First-principles data

When the reaction [C3H7O]* + Ru(tmm)(CO)3 → [C3H7O]Ru(tmm)(CO)2* + CO (Ru(tmm)(CO)3 = tricarbonyl(trimethylenemethane)ruthenium) at a full inhibitor layer of isopropanol (bound by iPrOH → C3H7O* + ½ H2; 5.0 per nm²), less one molecule per cell, on bare TiN(100) surface (1.78 nm² cell) is calculated with optB88-vdW//r²SCAN+rVV10 (remark: not checked against measurements; from a constrained structure, not a true saddle; other bonds change too), the E_TS relative to the separated reactants is 3.06 eV.
We ran rev-vdW-DF2//r²SCAN+rVV10 on the reaction MoCl5 → MoCl4* + Cl* at a full inhibitor layer of butanethiol (bound by BuSH + F* → C4H9S* + HF; 4.2 per nm²), less one molecule per cell, on a-HfO₂ with 6.7 F/nm² (1.19 nm² cell) (remark: not checked against measurements; in the adsorbed product the ligand only bridges to the surface; one patch of a glass that a learned potential made; the slab has a lower form) and found that its ΔE_rxn (separated reactants → adsorbed products) is -0.26 eV.
We ran transition-state theory on rev-vdW-DF2//r²SCAN+rVV10 on MoOCl4 adsorbed on (101) face of α-cristobalite (SiO₂) bearing 4.9 OCH₃ groups per square nanometer (1.63 nm² cell) (remark: not checked against measurements) and found that its log10 k_des (k_des in s⁻¹) for desorption of the intact molecule at 150 °C is 12.6.
When the reaction C3H9OSi* + H2O → C3H10OSi + OH* at a full inhibitor layer of (dimethylamino)trimethylsilane (bound by SiMe3(NMe2) + H* → SiC3H9* + C2H7N; 2.5 per nm²) on disordered RuO₂/Ru(0001) with 3.8 OH nm⁻², a stand-in for ruthenium's native oxide (1.57 nm² cell, gas at 10 Pa) is calculated with transition-state theory on optB88-vdW//r²SCAN+rVV10 (remark: r2SCAN+rVV10 missed its lab check on layers' densities and losses; a higher saddle may lie on the way; its electronic state is in doubt; one patch of a glass that a learned potential made), the activation energy for reaction out of the adsorbed state from the Arrhenius equation at 250 °C is 1.05 eV, the log k (base 10, k in s⁻¹) for the surface reaction from the adsorbed state at 250 °C is 2.7 and the decadic logarithm of the reaction probability per incident molecule at 250 °C is -7.8.
We ran transition-state theory on rev-vdW-DF2//r²SCAN+rVV10 on the reaction MoCl5 → MoCl4* + Cl* at a full inhibitor layer of pinacolborane (bound by HBpin → BC6H12O2* + ½ H2; 2.7 per nm²), less one molecule per cell, on bare W(110) (1.48 nm² cell, gas at 10 Pa) (remark: not checked against measurements; from a constrained structure, not a true saddle; other bonds change too; with estimated vibrations) and found that its log10 of the reverse rate constant in s⁻¹ at 400 °C is 1.0.
When dimethylbis(methylcyclopentadienyl)hafnium adsorbed on amorphous MoO₃, OH coverage 4.1 nm⁻² (native MoOx model) (1.46 nm² cell) is calculated with optB88-vdW//r²SCAN+rVV10 (remark: not checked against measurements; one patch of a glass that a learned potential made), the molecular adsorption energy (negative if bound) is -1.14 eV.
When the reaction Hf(NMe2)4 → C8H23HfN4* + H* (by C-H scission; Hf(NMe2)4 = tetrakis(dimethylamido)hafnium) at a full inhibitor layer of diethyl disulfide (bound by Et2S2 → 2 C2H5S*; 2.5 per nm²), less one molecule per cell, on clean Ru(0001) (1.57 nm² cell) is calculated with optB88-vdW//r²SCAN+rVV10 (remark: not checked against measurements; an unconfirmed saddle), the E_TS relative to the separated reactants is -0.54 eV, the ΔE‡ (from the adsorbed state) is 0.61 eV and the E_TS(inhibited) − E_TS(uninhibited), each at its best site is 2.19 eV.
We ran transition-state theory on r²SCAN+rVV10 on the reaction Mo(cht)(CO)2* + H2 → MoH(CO)2(cht·H)* on Cu2O(100) with 5.6 bridging OH per nm² (a model of copper's native oxide), carrying the product of Mo(cht)(CO)3 → Mo(cht)(CO)2* + CO (1.43 nm² cell, gas at 10 Pa) (remark: not checked against measurements; the product can fall back, so it assumes a further step that takes 1 s; the reference surface relaxed to a lower form; with estimated vibrations) and found that its log₁₀ of the net reaction rate per surface site (s⁻¹) at 150 °C, side reactions ignored is -16.6, its log₁₀ of the net reaction rate per surface site (s⁻¹) at 250 °C, side reactions ignored is -15.4, its log₁₀ of the net reaction rate per surface site (s⁻¹) at 350 °C, side reactions ignored is -14.6 and its log₁₀ of the net reaction rate per surface site (s⁻¹) at 450 °C, side reactions ignored is -14.0.
We ran r²SCAN+rVV10 on the reaction [C6H5O]* + Ru(tmm)(CO)3 → [C6H5O]Ru(tmm)(CO)2* + CO (Ru(tmm)(CO)3 = tricarbonyl(trimethylenemethane)ruthenium) at a full inhibitor layer of phenol (bound by phenol → C6H5O* + H*; 1.7 per nm²) on amorphous Si₃N₄, surface groups: 4.3 NH₂/nm² + 4.3 NH/nm² (1.16 nm² cell) (remark: not checked against measurements; a product has no bond to the surface, and might desorb; its edge-sharing tetrahedra may be unusually reactive; one patch of a glass that a learned potential made; the slab has a lower form) and found that its ΔE_rxn (separated reactants → adsorbed products) is 1.01 eV and its ΔE_rxn (separated reactants → separated products) is 1.20 eV.
When the reaction Hf(NEtMe)4 → Hf(NEtMe)3* + NEtMe* (Hf(NEtMe)4 = tetrakis(ethylmethylamido)hafnium) on bare TiC(100) (1.21 nm² cell) is calculated with RPBE//r²SCAN+rVV10 (remark: r2SCAN+rVV10 missed its lab check on barriers; a higher saddle may lie on the way; crowded by its periodic images), the ΔE‡ (from the adsorbed state) is 0.82 eV and the E_TS relative to the separated reactants is 2.25 eV.
We ran r²SCAN+rVV10 on the reaction Ru(EtCp)2 → Ru(EtCp)* + EtCp* (Ru(EtCp)2 = bis(ethylcyclopentadienyl)ruthenium) at a full inhibitor layer of aniline (bound by aniline → C6H6N* + H*; 2.7 per nm²), less one molecule per cell, on adsorbate-free (010) face of NiSi (Miller indices referred to the Pnma cell with b shortest) (1.13 nm² cell) (remark: not checked against measurements; from a constrained structure, not a true saddle; the slab has a lower form) and found that its E_TS relative to the separated reactants is -0.14 eV and its E_TS(inhibited) − E_TS(uninhibited), each at its best site is 1.74 eV.
We ran transition-state theory on HSE06-D3(BJ)//r²SCAN+rVV10 on the reaction MoH(MeCp)(CO)(NO)* + H2 → MoH2(CO)(NO)* + MeCpH on Si(100)-(2×1), with one H on each dimer atom, carrying the product of Mo(MeCp)(CO)2(NO) → Mo(MeCp)(CO)(NO)* + CO (1.18 nm² cell, gas at 10 Pa) (remark: not checked against measurements; a lower path may exist; other bonds change too) and found that its log10 of the reverse rate constant in s⁻¹ at 250 °C is 12.6.